Calculated properties

| formula | symmetry | case | functional | remark | result |
|---|---|---|---|---|---|
| SnHg3S4 | I-42m, No. 121 | (100) face, 12.0 Å thick film | r²SCAN | - | VBM depth below vacuum 5.10 eV |
| Sc2NO | C2/c, No. 15 | (001) face, 4.4 Å thick film | HISS | - | calculated VBM–CBM gap 0.00 eV |
| ordered In0.875Ga0.125Te0.25Se0.75 | P3m1, No. 156 | neutral antisite Ga on the Se sublattice (site 6 of 6), 48 atoms/cell | r²SCAN+D3(BJ) | - | cell spin magnetic moment 1 Bohr magnetons; largest on-site spin moment 0.181 Bohr magnetons |
| Ba2MgRuO6 | Fm-3m, No. 225 | - | LDA | not the ground state | DOS near E_F (about ±0.4 eV) 0.511 states/eV per atom; near-E_F spin polarization 27.00 %; largest on-site spin moment 0.826 Bohr magnetons |
| MgZnSn3O8 | Cm, No. 8 | neutral O vacancy (site 3 of 6), 26-atom cell, μ_i = μ_i(pure element) | GGA-PBEsol | - | E_form 3.71 eV |
| Sc4GeS3 | I4/mmm, No. 139 | (100) face, 10.5 Å thick film | HSE06 | doubtful | E_vac − E_F 3.03 eV |
| ScPdGa | Pnma | - | r²SCAN+SOC | - | DOS near E_F (about ±0.4 eV) 0.480 states/eV per atom |
| Bi2Ti4O11 | P-1 | S substituting for O (site 5 of 6), 1 in 22 | HSE06 | - | substitutional energy 4.05 eV |